Simulation summary

Within r²SCAN+D3(BJ), C2H2Cl4 (space group P21/c) is found to have an a of 6.364 Å, a unit cell dimension b of 6.171 Å, a lattice parameter c of 7.338 Å, a mass density of 2.010 g/cm³, a mean nearest-neighbour distance of 1.433 Å and a β (conventional cell) of 105.7 degrees.

Within r2SCAN, Cr1 Cu2 Se4 Si1 (space group Pmn21, No. 31) (ε_biax = +1.2% in the (100) plane) is found to have an a of 7.958 Å, a unit cell dimension b of 6.599 Å, a lattice parameter c of 6.638 Å, a mass density of 4.983 g/cm³, a mean nearest-neighbour distance of 2.355 Å and a minimum first-shell coordination distance d_min of Si of 2.297 Å.

Within r2SCAN, Ag1 Ir2 Rh3 (space group P3m1, No. 156) (-0.75% uniaxial deformation along [0001]) is found to have an a of 2.738 Å, a lattice parameter c of 13.38 Å, a mass density of 15.31 g/cm³, a mean nearest-neighbour distance of 2.669 Å, a minimum first-shell coordination distance d_min of Rh of 2.649 Å and a first-shell Rh bond distance (max.) of 2.857 Å.

Within r2SCAN, La2YBiTe2 (space group Imm2) (-1.2% uniaxial strain along [001]) is found to have an a of 4.578 Å, a unit cell dimension b of 6.470 Å, a lattice parameter c of 13.51 Å, a mass density of 6.896 g/cm³, a mean nearest-neighbour distance of 3.183 Å and a minimum first-shell coordination distance d_min of Te of 3.134 Å.

Within HSE06, AlAsO4 (space group C2221) (-1% biaxial strain in the (001) plane) is found to have an a of 7.234 Å, a unit cell dimension b of 7.242 Å, a lattice parameter c of 7.260 Å, a mass density of 2.897 g/cm³, a mean nearest-neighbour distance of 1.686 Å and a minimum first-shell coordination distance d_min of O of 1.674 Å. In experiments on unstrained AlAsO4 (trigonal, P3121), the density is 3.359 g/cm³.

Within r2SCAN, Ag5 Mg1 (space group P-62m, No. 189) is found to have an a of 5.042 Å, a lattice parameter c of 4.743 Å, a mass density of 8.964 g/cm³ and a mean nearest-neighbour distance of 2.907 Å.

Ge6 S1 Se2 Te3 (space group C2/m, No. 12) was studied in r2SCAN, where its a equals 21.14 Å, its unit cell dimension b equals 4.080 Å, its lattice parameter c equals 7.035 Å, its mass density equals 5.849 g/cm³, its mean nearest-neighbour distance equals 2.817 Å and its β (conventional cell) equals 109.3 degrees.

Within HSE06, F5 Ge1 K2 Na1 O1 (space group I4mm, No. 107) (ε_biax = +0.75% in the (110) plane) is found to have an a of 5.834 Å, a lattice parameter c of 8.496 Å, a mass density of 3.272 g/cm³, a mean nearest-neighbour distance of 2.082 Å, a minimum first-shell coordination distance d_min of K of 2.904 Å and a first-shell K bond distance (max.) of 3.032 Å.

Within r²SCAN+rVV10, tritin tetroxide (Sn3O4) (space group P21/c, No. 14) (+1.5% uniaxial deformation along [001]) is found to have an a of 8.099 Å, a unit cell dimension b of 4.798 Å, a lattice parameter c of 5.847 Å, a mass density of 6.157 g/cm³, a mean nearest-neighbour distance of 2.073 Å and a minimum first-shell coordination distance d_min of O of 2.071 Å.

carbon dioxide phase I (under 2 GPa pressure) was studied in HSE06+D3, where its a equals 5.377 Å, its mass density equals 1.880 g/cm³, its mean nearest-neighbour distance equals 1.160 Å, its minimum first-shell coordination distance d_min of C equals 1.160 Å and its first-shell C bond distance (max.) equals 1.160 Å. In experiments on CO2 (C2 type, Pa-3) at ambient pressure, a = 5.63 Å. In experiments on CO2 (solid, Pa-3) at ambient pressure, the density is 1.56 g/cm³ (solid).

ordered NaBa0.5Sr0.5BO3 (space group Cm, No. 8) (ε_biax = +2% in the (100) plane) was studied in HSE06, where its a equals 9.272 Å, its unit cell dimension b equals 5.596 Å, its lattice parameter c equals 6.284 Å, its mass density equals 4.028 g/cm³, its mean nearest-neighbour distance equals 1.756 Å and its minimum first-shell coordination distance d_min of Ba equals 2.711 Å.

gamma-MnS (space group P63mc) (at 3 GPa) was studied in PBEsol (remark: not the ground state), where its a equals 3.840 Å, its lattice parameter c equals 6.222 Å, its mass density equals 3.637 g/cm³, its mean nearest-neighbour distance equals 2.343 Å, its minimum first-shell coordination distance d_min of Mn equals 2.343 Å and its first-shell Mn bond distance (max.) equals 2.352 Å. Experimentally, MnS (wurtzite, P63mc) at ambient pressure has a = 3.985, c = 6.45 Å (298 K) and a density of 3.248 g/cm³.

Within r2SCAN, ordered In0.5Ga0.5P0.5Sb0.5 (space group R3m, No. 160) (+3% uniaxial deformation along [11-20]) is found to have an a of 4.243 Å, a lattice parameter c of 42.01 Å, a mass density of 5.033 g/cm³, a mean nearest-neighbour distance of 2.555 Å, a minimum first-shell coordination distance d_min of Sb of 2.654 Å and a first-shell Sb bond distance (max.) of 2.792 Å.

Within r2SCAN, C40 TaSi2 (space group P6422) (+1.5% biaxial strain in the (0001) plane) is found to have an a of 4.855 Å, a lattice parameter c of 6.523 Å, a mass density of 8.872 g/cm³, a mean nearest-neighbour distance of 2.567 Å, a minimum first-shell coordination distance d_min of Ta of 2.608 Å and a first-shell Ta bond distance (max.) of 2.878 Å. As measured, unstrained TaSi2 (CrSi2 type, P6222) has a = 4.773, c = 6.552 Å. As measured, unstrained TaSi2 (P6222) has a density of 9.08 g/cm³.

Ru3 V1 (space group Pm-3m, No. 221) was studied in r2SCAN, where its a equals 3.775 Å, its mass density equals 10.93 g/cm³ and its mean nearest-neighbour distance equals 2.669 Å.

C2 F6 Hg2 O6 S2 (space group P-1, No. 2) was studied in r²SCAN+D3(BJ), where its a equals 5.102 Å, its unit cell dimension b equals 5.189 Å, its lattice parameter c equals 9.984 Å, its mass density equals 4.451 g/cm³, its mean nearest-neighbour distance equals 1.480 Å and its minimum first-shell coordination distance d_min of F equals 1.326 Å.

Within HSE06+D3, ordered SnS1.5Se0.5 (space group P-1, No. 2) is found to have an a of 6.624 Å, a unit cell dimension b of 7.376 Å, a lattice parameter c of 7.377 Å, a mass density of 4.640 g/cm³ and a mean nearest-neighbour distance of 2.580 Å.

Within r2SCAN, B1 Ni2 Pd1 (space group Cmcm, No. 63) (ε_biax = -1% in the (001) plane) is found to have an a of 2.936 Å, a unit cell dimension b of 8.236 Å, a lattice parameter c of 6.774 Å, a mass density of 9.514 g/cm³, a mean nearest-neighbour distance of 2.082 Å and a minimum first-shell coordination distance d_min of Pd of 2.245 Å.

Bi2 In5 P2 Sb1 (space group C2, No. 5) was studied in r2SCAN, where its a equals 14.16 Å, its unit cell dimension b equals 6.378 Å, its lattice parameter c equals 10.02 Å, its mass density equals 6.067 g/cm³, its mean nearest-neighbour distance equals 2.668 Å and its β (conventional cell) equals 134.7 degrees.

ordered Sn0.5Ge0.5Si2N4 (space group Pm, No. 6) (+0.5% uniaxial deformation along [100]) was studied in r2SCAN, where its a equals 7.862 Å, its unit cell dimension b equals 3.013 Å, its lattice parameter c equals 7.907 Å, its mass density equals 4.233 g/cm³, its mean nearest-neighbour distance equals 1.759 Å and its minimum first-shell coordination distance d_min of Sn equals 1.940 Å.

Within r2SCAN, Ca2ZnSb2 (space group C2/m) is found to have an a of 12.28 Å, a unit cell dimension b of 4.379 Å, a lattice parameter c of 11.81 Å, a mass density of 4.715 g/cm³, a mean nearest-neighbour distance of 2.871 Å and a β (conventional cell) of 120.4 degrees.

C1 Si4 Sn3 (space group R3m, No. 160) (under 1 GPa pressure) was studied in r2SCAN, where its a equals 3.993 Å, its lattice parameter c equals 39.52 Å, its mass density equals 4.387 g/cm³, its mean nearest-neighbour distance equals 2.364 Å, its minimum first-shell coordination distance d_min of Sn equals 2.200 Å and its first-shell Sn bond distance (max.) equals 2.582 Å.

Cr1 K1 O6 Te1 (space group P312, No. 149) (under 5 GPa pressure) was studied in HSE06, where its a equals 5.040 Å, its lattice parameter c equals 5.523 Å, its mass density equals 4.302 g/cm³, its mean nearest-neighbour distance equals 1.938 Å and its mean K-site bond distance (CN = 6) equals 2.639 Å.

Within HSE06, Ba2 Hf1 O4 (space group I4/mmm, No. 139) is found to have an a of 4.149 Å, a lattice parameter c of 13.43 Å, a mass density of 7.431 g/cm³ and a mean nearest-neighbour distance of 2.241 Å.

Within r2SCAN, Y3RuSn3Ge2 (space group P-62m) (-1.5% uniaxial strain along [1-100]) is found to have an a of 7.428 Å, a lattice parameter c of 4.184 Å, a mass density of 7.050 g/cm³, a mean nearest-neighbour distance of 2.879 Å, a minimum first-shell coordination distance d_min of Y of 2.977 Å and a first-shell Y bond distance (max.) of 3.534 Å.

Within PBEsol, tetragonal cesium perrhenate (space group I41/amd, No. 141) (under 2 GPa pressure) is found to have an a of 5.680 Å, a lattice parameter c of 14.40 Å, a mass density of 5.479 g/cm³, a minimum first-shell coordination distance d_min of Cs of 2.977 Å, a first-shell Cs bond distance (max.) of 2.977 Å and a (V − V0)/V0 of -8.527 %. Experimentally, CsReO4 (orthorhombic H0_4, Pnma) at ambient pressure has a density of 4.99 g/cm³.

Ba3 Bi2 O7 (space group I4/mmm, No. 139) (ε_biax = +1% in the (001) plane) was studied in r2SCAN, where its a equals 4.422 Å, its lattice parameter c equals 22.04 Å, its mass density equals 7.258 g/cm³, its mean nearest-neighbour distance equals 2.332 Å, its minimum first-shell coordination distance d_min of Ba equals 2.523 Å and its first-shell Ba bond distance (max.) equals 3.127 Å.

Ag1 Cu2 I4 (space group P-42m, No. 111) (ε_biax = -1% in the (110) plane) was studied in r2SCAN, where its a equals 5.980 Å, its lattice parameter c equals 6.295 Å, its mass density equals 5.478 g/cm³, its mean nearest-neighbour distance equals 2.615 Å, its minimum first-shell coordination distance d_min of I equals 2.586 Å and its first-shell I bond distance (max.) equals 2.783 Å.

Within HSE06, Ba3 O7 Sn2 (space group Cmmm, No. 65) (ε_biax = -1.6% in the (100) plane) is found to have an a of 4.163 Å, a unit cell dimension b of 22.48 Å, a lattice parameter c of 4.008 Å, a mass density of 6.741 g/cm³, a mean nearest-neighbour distance of 2.236 Å and a minimum first-shell coordination distance d_min of Ba of 2.794 Å.

Within PBEsol, Fe4 Mn1 Ti1 (space group F-43m, No. 216) is found to have an a of 6.589 Å, a mass density of 7.574 g/cm³, a mean nearest-neighbour distance of 2.458 Å, a minimum first-shell coordination distance d_min of Mn of 2.731 Å and a first-shell Mn bond distance (max.) of 2.853 Å.

Within HSE06, Ag2 Ge1 S4 Sr1 (space group Pmn21, No. 31) (ε_biax = +3% in the (100) plane) is found to have an a of 8.850 Å, a unit cell dimension b of 6.854 Å, a lattice parameter c of 6.688 Å, a mass density of 4.128 g/cm³, a mean nearest-neighbour distance of 2.391 Å and a minimum first-shell coordination distance d_min of S of 2.207 Å. Measurements on unstrained Ag2 Ge1 S4 Sr1 (tetragonal, I-42m) find a density of 4.688 g/cm³ (calculated from X-ray cell).

Bi1 P2 Sc3 (space group P63/mmc, No. 194) (-3% uniaxial deformation along [0001]) was studied in r2SCAN, where its a equals 3.870 Å, its lattice parameter c equals 19.48 Å, its mass density equals 5.335 g/cm³, its mean nearest-neighbour distance equals 2.694 Å, its minimum first-shell coordination distance d_min of Sc equals 2.617 Å and its first-shell Sc bond distance (max.) equals 2.690 Å.